Computed values

crystal & space group & system & functional & remark & result & measured \\
\hline
CdBr$_{2}$ & - & free-standing 2D crystal, bilayer, parallel stacking, Br above subsurface Br & rev-vdW-DF2 & - & valence band maximum below the vacuum level 7.35 eV & - \\
La$_{2}$ScAlO$_{6}$ & P4/mmm, no. 123 & superlattice with a 1 + 1 repeat & GGA-PBE & - & volume per atom 12.3 Å3/atom & - \\
In2GaAlP4 & Cm & - & optB88-vdW & - & calculated band gap 1.08 eV & Al0.25Ga0.25In0.5P (alloy, F-43m): band gap 2.25 eV (disordered alloy, at direct-indirect crossover composition) \\
AlGa2P3 & P3m1 & - & MACE-MPA-0 (machine-learned potential) & - & volume per atom 20.9 Å3/atom & - \\
GaSe & - & free-standing 2D crystal, bilayer, 0° twist, Se at the hollow site & PBE+D3(BJ) & - & CBM depth below vacuum 3.96 eV & - \\
anatase HfO$_{2}$ & I4$_{1}$/amd, no. 141 & - & HSEsol & - & calculated band gap 6.00 eV & HfO2 (phase not stated): band gap 5.6 eV (approximate, gate dielectric) \\
Al$_{6}$SnAu & P4/mmm, no. 123 & superlattice with a 1 + 1 repeat & GGA-PBEsol & - & volume per atom 17.6 Å3/atom & - \\
TiAl & P-6m2 & 1 + 1 superlattice & GGA-PBE & doubtful: the average over energy may be far from the value at the Fermi level itself, and can even change the other way & near-Fermi-level density of states (DOS, window half-width ≈ 0.4 eV) 1.094 states/eV per atom & - \\
MoSeTe & - & sheet, two layers, turned 180°, Te over Se & MACE-MPA-0+D3(BJ) (machine-learned potential) & - & adhesion energy between the two layers 0.333 J m⁻² & - \\
ordered Cs$_{0.5}$Rb$_{0.5}$SnBr$_{3}$ & P4/mmm, no. 123 & superlattice with a 1 + 1 repeat & PET-OMAD-S (machine-learned potential) & - & volume per atom 38.0 Å3/atom & - \\
SnPtSe$_{2}$S$_{2}$ & P2$_{1}$/m, no. 11 & superlattice with a 2 + 2 repeat & rev-vdW-DF2 & - & hole conductivity effective mass (directional harmonic mean) 0.430 m_0 & - \\
InTe & - & free-standing 2D crystal, bilayer, 0° twist, Te at the hollow site & HSE06 & doubtful & CBM depth below vacuum 3.77 eV & - \\
CdCl$_{2}$ & - & free-standing 2D crystal, 2L, parallel orientation, Cl eclipsing Cl & r²SCAN+D3(BJ) & - & valence band maximum below the vacuum level 8.35 eV & - \\
ordered KSn$_{0.5}$Ge$_{0.5}$Sb & P3m1, no. 156 & superlattice with a 1 + 1 repeat & TPSS & - & volume per atom 34.6 Å3/atom & - \\
Hf$_{6}$AlSn & Pm$\bar{3}$, no. 200 & - & GGA-PBEsol & - & volume per atom 20.5 Å3/atom & - \\
NbS2 & - & sheet & r²SCAN+rVV10 & - & near-Fermi-level density of states (DOS, window half-width ≈ 0.2 eV) 0.925 states/eV per atom & - \\